Computed values

Q: What does RPBE//rev-vdW-DF2 give for the surface reaction SiCl4* → SiCl3* + Cl* on CsCl-type RuSi (110), Ru/Si-terminated, carrying 12.3 F per nm² beforehand (cell cross-section 0.97 nm^2) (remark: the surface itself rearranges; the layer rearranges into a lower form than its reference; an adsorbed state may be short-lived; the layer has a lower arrangement that the search missed; counts from the reactant's rearranged layer; the top may be too high, as its layer is in a higher form than the reactant's; may include a further rebuilding of the surface; only an estimate, as no saddle converged; DFT didn't follow the whole path; the reactant is unbound in this method, so this means little)?
A: The activation energy from the adsorbed reactant is 5.30 eV.

Q: What does DD-r²SCAN give for C incorporated on the S sublattice in tungstenite (WS2) [P6_3/mmc] (spin-polarized, total moment 0 μB at charge state 0 and 1 μB at charge state -1) (remark: from an extrapolated curve; such barriers missed their lab check, and real ones can be far lower)?
A: The electron capture barrier Eb (classical, CCD, initial charge state q = 0) is 1.24 eV and the classical thermal barrier for hole capture from the 1D configuration-coordinate model, starting charge state -1 is 0.89 eV.

Task: estimate the DD-PBE0 result for H interstitial in amorphous In-Hf-O (In:Hf = 5:1) (number of atoms: 155, sample index: 3) (remark: a learned potential made the glass; not checked against measurements).
Answer: (+1/-1) transition level below the conduction band minimum (most stable site for each charge state, hydride only for charge -1) -0.57 eV and energy separation EC − ET for the +1/-1 transition between the lowest-energy sites of the two charge states -0.41 eV

Task: estimate the DFT (r2SCAN) result for vacancy-assisted Ni migration in tetragonal Nb4N3 [I4/mmm] (Nb-site species + V_Nb pair, chemical-potential range cut off by elemental precipitation or spontaneous vacancies, stability against other compounds not imposed) (remark: this method missed its lab check; a lower path may be missing; diffusion in real samples may be far faster).
Answer: diffusion activation energy at the equilibrium vacancy concentration under Nb-rich conditions 4.83 eV and diffusion activation energy at the equilibrium vacancy concentration under N-rich conditions 3.20 eV

Task: estimate the DFT (r2SCAN) result for sulfur on the nitrogen site at the undissociated basal-plane screw dislocation in hexagonal AlN [P6_3mc] (Burgers vector 1/3⟨11-20⟩, line along ⟨11-20⟩, core structure: shuffle set, in the middle of a six-membered ring, one defect per 12.4 Å of line) (remark: this method missed its lab check in Si).
Answer: defect–dislocation binding energy at EF = EV + 0.28 eV, positive for attraction 1.23 eV and defect–dislocation binding energy at EF = EV + 4.6 eV, positive for attraction 2.40 eV

Q: What does r²SCAN on HSE06 geometries give for W incorporated on the Ti sublattice in rutile TiO2 [P4_2/mnm] (charge 0, spin 1, about Cs symmetry, nucleus: O with 1 W at 1.94 Å and 2 Ti at 1.96 to 2.06 Å, 2.06 Å from the atom with the most spin)?
A: The ¹⁷O CQ is 1.16 MHz and the spin density integrated over the atom's Voronoi cell is 0.011 electrons.

Task: estimate the hybrid DFT (HSE06) result for a Co interstitial in orthorhombic Si2CN4 [Aea2] (remark: a lower state may be missing; this method missed its lab check).
Answer: most positive thermodynamically stable charge state 2 e

Task: estimate the hybrid DFT (HSE06) result for C incorporated on the Al sublattice complexed with Cl incorporated on the O sublattice in corundum (Al2O3) (lowest formation energy configuration for each q) (remark: the supercell may bias an open shell's anisotropy; not checked against measurements).
Answer: lowest eigenvalue of the elastic dipole tensor in charge state +1, with the Fermi level at the VBM (positive for lattice expansion) 8.4 eV, middle eigenvalue of the elastic dipole tensor, charge state +1, EF at the valence band maximum (positive for lattice expansion) 20.4 eV and most positive principal value of the elastic dipole tensor for charge state +1, Fermi level pinned at the VBM (positive for an expansive defect) 22.3 eV

Task: estimate the DFT (PBEsol) result for Pd randomly substituted for Al in cubic Al3Sc [Pm-3m] (12.0 defects per 100 lattice sites, i.e. 16% of the Al sublattice).
Answer: smallest nearest-neighbour separation between palladium atoms 2.85 Å, shortest Pd–Sc distance 2.74 Å, shortest Pd–Al distance 2.65 Å, smallest nearest-neighbour separation between scandium atoms 3.85 Å, shortest Sc–Al distance 2.78 Å and smallest nearest-neighbour separation between aluminum atoms 2.72 Å

Q: What does DD-RSH-CAM give for Be incorporated on the Si sublattice in zircon-type HfSiO4?
A: The spectral width of the emission at T = 300 K (e⁻ capture, initial q = -1) is 0.84 eV.

Task: estimate the DD-r²SCAN result for Si on Zr's site next to Y on Zr's site in monoclinic ZrO2 [P21/c] (in its lowest form at each charge) (remark: not checked against measurements).
Answer: V_rel (q = -1, EF = VBM) 12.7 Å3, trace of the relaxation volume tensor for q = -1, EF at the CBM 12.4 Å3, strain derivative of the defect formation energy, dE_f/dε, for biaxial tension in the (001) plane, q = -1, EF at the VBM 12 meV/% and formation energy change per unit tensile strain under [100] uniaxial stress, q = -1, EF at the valence band maximum -75 meV/%

Q: What does r²SCAN+rVV10 give for the band of the Ga-N stretch of N bonded to three Ga and Hf (mixed with the symmetric Hf-N stretch of N bonded to three Ga and Hf; the higher in wavenumber of 2 such; one mode per cell) at the reacting site after the step HfCl4 → HfCl3* + Cl* on bare GaN(10-10) (1.0 nm² cell) (remark: the product may have lower forms)?
A: The average interatomic distance in the bonds that stretch is 1.979 Å, the Cartesian force constant of the bonded pair projected onto the bond axis is 6.7 eV/Å² and the contribution of the assigned motion to the band is 80 %.